At the DFT-HSE06 level, Cl<sub>6</sub>KLiPd (space group P312, #149) (-2.4% biaxial strain parallel to (11-20), zero out-of-plane strain) shows a theoretical lowest direct bandgap of 2.734 eV. According to N12, Bi<sub>3</sub>InS<sub>6</sub> (space group R3m, #160) (remark: doubtful: it includes the strain energy of another functional's geometry) has an E<sub>f</sub> of -0.33 eV per atom. According to DFT-PBEsol, Mo<sub>2</sub>O<sub>6</sub>TiV (space group R3, #146) (+3.6% biaxial strain parallel to (0001), zero out-of-plane strain) (remark: doubtful: it relaxed to a cell whose proportions differ from the given one's by over 8%) has a lowest zone-centre optic mode frequency (negative when imaginary) of 26.81 1/cm. According to TPSS, AgSnZn (space group F-43m, #216) has an atomic volume of 21.2 A^3/atom. At the DFT-r2SCAN level, B<sub>4</sub>Co<sub>5</sub>NiSc<sub>2</sub> (space group Cmmm, #65) shows a volumetric mass density of 6.692 g/cc, a mean nearest-neighbour (NN) spacing of 2.156 Å, an a of 4.884 Å, a lattice parameter b of 8.387 Å, a lattice constant c of 5.893 Å and a mean nearest-neighbour (NN) distance of cobalt for a coordination number of 4 of 2.032 Å. At the r2SCAN+D3(BJ) level, silver zinc phosphate (space group I-4, #82) ((001)-plane biaxial strain: +0.8%) shows a lowest zone-centre optic mode frequency (negative when imaginary) of 77.78 1/cm, an average high-frequency dielectric constant of 2.916, a polarization-averaged long-wavelength refractive index of 1.708 and an optical anisotropy Δn (n<sub>e</sub> − n<sub>o</sub>) of -0.018. At the HLE17 level, NSYZn (space group R-3m, #166) shows an effective mass of electrons of 0.31 m0. At the MACE-MPA-0 (machine-learned potential) level, AcLaS<sub>4</sub>Tl<sub>2</sub> (space group P2/m, #10) shows an incompressibility of 37 GPa. According to PET-OMat-S+D3(BJ) (machine-learned potential), Cs<sub>2</sub>H<sub>4</sub>Mg (space group I4/mmm, #139) has an E<sub>f</sub> of -0.31 eV per atom. According to SevenNet-l3i5 (machine-learned potential), BeCdMg<sub>2</sub>Te<sub>4</sub> (space group P-42m, #111) has an E<sub>f</sub> of -0.63 eV per atom. According to DFT-PBEsol, ordered In<sub>0.25</sub>Ga<sub>0.75</sub>P<sub>0.25</sub>As<sub>0.75</sub> (space group R3m, #160) (uniaxially strained by +2% along [1-100]) (remark: without LO-TO splitting) has a highest Γ-point phonon frequency of 324 1/cm. According to SG4, ordered In<sub>0.5</sub>Al<sub>0.5</sub>S (space group C2/c, #15) (remark: doubtful: the gap is so narrow that the bands may be inverted) has an effective mass of electrons of 0.16 m0.